Calculated properties

crystal, symmetry, case, functional, remark, highest-frequency Γ mode without LO–TO splitting [cm^-1]
rhombohedral BiNbLi2O6, "R-3, #148", -3% biaxial strain in the (11-20) plane, PET-MAD-S 1.6 (machine-learned potential), without LO-TO splitting, 826